DFT results

Al5PAs4 (I-4) was studied in GGA-PBE, where its lowest optical phonon at the zone centre (negative if imaginary) equals 115.5 cm⁻¹.

Within DFT-LDA, Pb2ZnSe2Te (Immm) is found to have a volume of 26.0 Å³/atom.

PdSe (P63/mmc) was studied in DFT-LDA, where its density of states within about 0.2 eV of the Fermi level equals 0.480 states/eV per atom and its mean Fermi velocity equals 4.768 10⁵ m/s.

Within GFN1-xTB (tight binding), Ru6Ir (P-3m1) (-0.8% biaxial strain in the (10-10) plane) is found to have a volume of 14.1 Å³/atom.

Within GGA-PBEsol, ordered Ni2Ge0.5Si0.5 (Pmn21) (+2% uniaxial strain along [010]) is found to have a longest distance from Ge to its first shell of neighbours of 2.773 Å and a mean transverse strain of -0.636 %.

LiGaO2 (lithium metagallate) (P63/mmc) was studied in MACE-MPA-0 (machine-learned potential), where its energy of formation equals -1.91 eV/atom.

Within PET-OMat-S (machine-learned potential), wurtzite zinc monosulfide (-2.4% biaxial strain in the (11-20) plane) is found to have an energy relative to the unstrained cell of 9.727 meV/atom and a mean in-plane stress, positive in tension of -3.129 GPa.

CaMn4O9 (P4/n) was studied in PBE+U, where its net moment equals 0.86 μB/atom.

Ba3Hf2SnO9 (P-3m1) was studied in GGA-PBE (remark: doubtful: it includes the strain energy of another functional's geometry), where its energy of formation equals -2.99 eV/atom.

K3NaMnCl6 (R-3c) (spins alternating (0001) planes) was studied in PBE+U, where its largest spin moment on one atom equals 4.584 μB.

Li2Cu2SnS4 (I-42m) was studied in GGA-PBE, where its calculated smallest direct gap equals 0.388 eV.

Within GGA-PBE, ordered Si0.5Ge0.5 (Pmma) is found to have a transverse speed of sound in a polycrystal of 3.795 km/s and an elastic Debye temperature of 444.6 K.

A sheet of ordered Hf0.5Zr0.5SeTe was studied in GGA-PBE (remark: doubtful), where its work function equals 4.78 eV.

Within PET-OMAD-S+D3(BJ) (machine-learned potential), GaBNAs (P-6m2) (+2% uniaxial strain along [11-20]) is found to have a volume of 15.5 Å³/atom.

Within optB88-vdW, Sn3Se4Te2 (C2/m) (at 1.5 GPa) (remark: doubtful) is found to have a density of states within about 0.2 eV of the Fermi level of 0.298 states/eV per atom.

γ′-Fe4C (spins alternating (111) planes) was studied in GGA-PBE, where its density equals 7.332 g/cm³ and its mean distance to the nearest neighbour equals 2.032 Å.